Task: estimate the DFT (r2SCAN) result for substitutional carbon on the oxygen site neighboring substitutional tungsten on the hafnium site in monoclinic hafnium(IV) oxide (P2_1/c, no. 14) (remark: C_O–W_Hf can rearrange into a lower defect).
Answer: Eb (C_O^1+ + W_Hf^1+ ⇌ (C_O-W_Hf)^2+, isolated defects minus complex) 1.78 eV, Eb (C_O^1- + W_Hf^1+ ⇌ (C_O-W_Hf)^0, isolated defects minus complex) 3.23 eV, Eb (C_O^2- + W_Hf^1+ ⇌ (C_O-W_Hf)^1-, isolated defects minus complex) 1.96 eV, Eb (C_O^2- + W_Hf^0 ⇌ (C_O-W_Hf)^2-, isolated defects minus complex) 0.52 eV and Eb (C_O^2- + W_Hf^1- ⇌ (C_O-W_Hf)^3-, isolated defects minus complex) -0.09 eV

Task: estimate the DFT (r2SCAN) result for a neutral B vacancy in Co3B (Pnma) (B-rich).
Answer: ΔEf 1.02 eV